DFT-r2SCAN predicts that a Ti_Si-C_i pair in 4H-silicon carbide (4H phase, q = -2, Si and C lattice sites with 4 Si–C distances of 1.88–1.89 Å and 4 C–Si distances of 1.88–1.90 Å, respectively) (remark: such values missed their lab check; the frozen core may make Si's shifts 10 to 20% too large) has a defect-induced change in the 2p binding energy of one silicon atom 2.3 Å from the center of the defect (initial-state model, relative to the perfect crystal) of -1.13 eV, a defect-induced change in the 2p binding energy of one silicon atom 2.4 Å from the center of the defect (initial-state model, relative to the perfect crystal) of -1.45 eV, an initial-state Si 2p core-level binding energy shift relative to pristine bulk for an atom 2.9 Å from the defect center (3rd highest value among 3 inequivalent site types at that distance) of -1.45 eV, a Si 2p BE shift vs. defect-free bulk in the initial-state approximation (single atom 2.9 Å from the defect centre, 2nd highest in value of 3 environments at this distance) of -0.91 eV, an initial-state ΔEB(Si 2p), defective minus perfect crystal, for a single atom 2.9 Å from the defect centre (highest signed value of 3 site types there) of -0.81 eV and a defect-induced change in the 2p binding energy of one silicon atom 3.6 Å from the center of the defect (initial-state model, relative to the perfect crystal) of -0.68 eV.